DFT results

gaseous PdF(hfac)⁻, anion of: fluoro(hexafluoroacetylacetonato)palladium / ωB97M-V//ωB97X-D3(BJ) / 2S+1 (ground state): 2
gaseous Cu(CH3CH(CH3)O)(dmap), dmap: 1-dimethylamino-2-propoxide / ωB97M-V//ωB97X-D3(BJ) / multiplicity of the electronic ground state: 2
gaseous NiCpF / ωB97M-V//ωB97X-D3(BJ) / multiplicity of the electronic ground state: 3
gaseous Cu(CH3N(CH3)NH)(acac), acac: acetylacetonate / ωB97M-V//ωB97X-D3(BJ) / multiplicity of the electronic ground state: 2